Simulation summary

ordered PbS0.5Se0.5 (space group P4mm) by DFT (LDA) (remark: doubtful: it includes the strain energy of another functional's geometry) → ΔEf -0.52 eV atom⁻¹
B2CSe (space group R3m), sheet, layer number N = 1 by rev-vdW-DF2 → ΔEf 0.27 eV atom⁻¹
Li5ReO6 (space group C2/m) by DFT-PBEsol → ΔEf -2.03 eV atom⁻¹
La2TeSO2 (space group Aem2) by SCAN (remark: doubtful: it includes the strain energy of another functional's geometry) → ΔEf -2.83 eV atom⁻¹
ordered Sc0.75In0.25N (space group P2/c) by DFT (LDA) (remark: doubtful: it includes the strain energy of another functional's geometry) → ΔEf -1.77 eV atom⁻¹
LaTiGe2 (space group Cmcm) by DFT-PBEsol → ΔEf -0.74 eV atom⁻¹
NaLiLa2Ti4O12 (space group I4/mmm) by DFT-r2SCAN → ΔEf -3.31 eV atom⁻¹
In4Ga2Al2Sb3As5 (space group Pm) by DFT (LDA) → ΔEf -0.17 eV atom⁻¹